Computed values

[rVV10] BiSbSeTe2 in #8: Hill-averaged shear modulus G_H = 19.95 GPa, VRH-averaged elastic modulus E = 50.22 GPa, Poisson's ratio (Hill) = 0.259
[GGA-PBEsol] Na2MnBr2Cl2 in Pmm2: Hill-averaged shear modulus G_H = 10.41 GPa, VRH-averaged elastic modulus E = 26.08 GPa, highest zone-center phonon frequency of the computed cell = 221.3 1/cm, largest single-site spin moment (m_max) = 4.463 μ_B, Poisson's ratio (Hill) = 0.253, isotropic aggregate V_P = 3.234 km s⁻¹
[PET-MAD-S 1.6 (machine-learned potential)] ZrTi6Sb6 in P6/mmm: Hill-averaged shear modulus G_H = 63.02 GPa, VRH-averaged elastic modulus E = 155.4 GPa, C11 = 185.5 GPa, C12 = 69.89 GPa, C13 = 38.07 GPa, C33 = 211.4 GPa
[EAM (force field)] FeCoPt in #187: Hill-averaged shear modulus G_H = 60.53 GPa, VRH-averaged elastic modulus E = 167.2 GPa, C11 = 385.7 GPa, C12 = 210.9 GPa, C13 = 138.0 GPa, C33 = 376.0 GPa
[PET-OMat-S (machine-learned potential)] Mo5Ag2 in #139: Hill-averaged shear modulus G_H = 59.00 GPa, VRH-averaged elastic modulus E = 157.9 GPa, C11 = 283.2 GPa, C12 = 134.5 GPa, C13 = 141.3 GPa, C33 = 154.0 GPa
[HSE06 hybrid DFT] CsBrF in #139: Hill-averaged shear modulus G_H = 6.65 GPa, VRH-averaged elastic modulus E = 17.65 GPa, C11 = 23.52 GPa, C12 = 10.59 GPa, C13 = 11.38 GPa, C33 = 45.08 GPa
[GGA-PBEsol] Al3B3As4Sb2 in #156: Hill-averaged shear modulus G_H = 41.43 GPa, VRH-averaged elastic modulus E = 106.1 GPa, C11 = 128.4 GPa, C12 = 42.59 GPa, C13 = 51.97 GPa
[PET-MAD-S 1.6+D3(BJ) (machine-learned potential)] ordered WSTe0.75Se0.25 in #8: Hill-averaged shear modulus G_H = 33.02 GPa, VRH-averaged elastic modulus E = 82.53 GPa, highest zone-center phonon frequency of the computed cell = 412.0 1/cm, mixing energy relative to WSSe and WSTe in the P-6m2 structure = 2.409 meV per atom, Poisson's ratio (Hill) = 0.250